DFT results

compound; symmetry; case; functional; result
Ti9Hg3CN2; P-3m1; -; r2SCAN; density of states within about 0.4 eV of the Fermi energy 0.800 states/eV per atom
Hf2TiIrO8; C2/m; -4.5% biaxial strain in the (001) plane; LDA; "density of states within about 0.4 eV of the Fermi energy 0.447 states/eV per atom; spin polarization near E_F -14.15 %; largest local magnetic moment (spin contribution) 0.329 μ_B"
Y3Cu2Pd2Ga4; Cm; (001) biaxial strain, ε = +3%; r2SCAN; "density of states within about 0.4 eV of the Fermi energy 0.559 states/eV per atom; total energy per atom referenced to zero strain 10.50 meV/atom; average in-plane normal stress (+ tensile, − compressive) 3.115 GPa"
FeSb2O6; P-31c; -; rMGGAC; "density of states within about 0.4 eV of the Fermi energy 0.279 states/eV per atom; spin polarization near E_F -82.85 %; largest local magnetic moment (spin contribution) 3.942 μ_B"